Computed values

With SevenNet-l3i5 (machine-learned potential), we obtain for $\mathrm{Co_{Rh}}$ in Hf$_{2}$Ti$_{3}$Rh (R-3m, No. 166) (substituted fraction x = 1/4) an energy of substitution of 0.99 eV.
With hybrid DFT (HSE06), we obtain for $\mathrm{Mo_{Zn}}$ in chalcopyrite ZnSnAs$_{2}$ (I-42d, No. 122) (substituted fraction x = 1/8) (remark: doubtful: it includes the strain energy of another functional's geometry) an energy of substitution of 2.63 eV.
With PET-OMat-S (machine-learned potential), we obtain for $\mathrm{I_{Se}}$ in MgAgSe$_{2}$O$_{6}$ (C2/m, No. 12) (substituted fraction x = 1/6) an energy of substitution of 1.38 eV.
Calculations on Hg substituting for Cu (site 2 of 3) in Ag3Cu3P2S8 (P1) (1 in 6) with DFT-PBEsol yield an energy of substitution of 1.65 eV.
With r²SCAN+rVV10+SOC, we obtain for $\mathrm{Cd_{In}}$ (site 2 of 2) in In$_{4}$Al$_{3}$Sb$_{7}$ (Imm2, No. 44) (substituted fraction x = 1/8) (remark: doubtful: it includes the strain energy of another functional's geometry) an energy of substitution of 0.61 eV.
With DFT (r2SCAN), we obtain for $\mathrm{Fe_{Zn}}$ (site 1 of 8) in ZnS (P3m1, No. 156) (substituted fraction x = 1/24) (remark: doubtful: the run may have ended in a false, metastable or unconverged electronic or spin state) an energy of substitution of 1.31 eV.
Calculations on vanadium replacing Ag in 2H-AgAlO$_{2}$ (substituted fraction x = 1/8) with DFT (r2SCAN) yield an energy of substitution of 0.13 eV.
Calculations on $\mathrm{Zn_{In}}$ (site 2 of 5) in Sr$_{2}$MgIn$_{7}$ (P-4m2, No. 115) (substituted fraction x = 1/28) with optB88-vdW (remark: doubtful: it includes the strain energy of another functional's geometry) yield an energy of substitution of -0.06 eV.